Computed values

Task: estimate the r²SCAN on r²SCAN+rVV10 geometries result for a Mo atom (in Cl3MoO; bonded to O and 3 Cl, and to 2 O of the surface) of reacted MoOCl4 (split into Cl3MoO (on Mo and O) and Cl (on Mo)) on O(2×1)/Mo(110) with threefold-hollow adsorption at θ_O = 0.5 (adsorption density 0.89 nm⁻²) (remark: other products may be lower).
Answer: Bader charge of Mo (ground state) 2.17 e, Bader charge of Mo (with the core hole, counting its charge) 1.82 e and adsorbate's gain of Bader electrons with the core hole (which overstates the charge transfer) 1.06